alpha-VO(HPO$_4$)·2H$_2$O; r2SCAN+U+rVV10 shifted to the HSE06 gap; refractive index at 589 nm (at 24° from a) 1.63; refractive index at 589 nm (at 29° from c) 1.69; refractive index at 589 nm (along b) 1.87
tetragonal Mg$_{30}$CoNbO$_{32}$ in No. 123; r2SCAN+U shifted to the HSE06 gap; refractive index at 589 nm (across c) 1.70; refractive index at 589 nm (along c) 1.76
rhombohedral La$_2$H$_4$S in No. 166; r2SCAN shifted to the HSE06 gap; refractive index at 589 nm (across c) 2.60; refractive index at 589 nm (along c) 2.52
tetragonal Pb$_3$Ti$_2$O$_7$ in No. 139; r2SCAN shifted to the HSE06 gap; refractive index at 589 nm (across c) 2.73; refractive index at 589 nm (along c) 2.70
trigonal Ba$_3$MnPu$_2$O$_9$ in No. 164; r2SCAN+U shifted to the HSE06 gap; refractive index at 589 nm (across c) 2.99; refractive index at 589 nm (along c) 3.08
triclinic Cu$_2$FeCl$_6$ in No. 2; r2SCAN+U+rVV10 shifted to the HSE06 gap; refractive index at 589 nm (at 23° from a) 1.74; refractive index at 589 nm (at 42° from c) 2.27; refractive index at 589 nm (nearly perpendicular to the ac plane) 2.63
NiTc2O8 in P-3m1; r2SCAN+U+rVV10 shifted to the HSE06 gap; refractive index at 589 nm (across c) 2.24; refractive index at 589 nm (along c) 2.22
CsAs4F13 in I-4; r2SCAN shifted to the HSE06 gap; refractive index at 589 nm (across c) 1.55; refractive index at 589 nm (along c) 1.58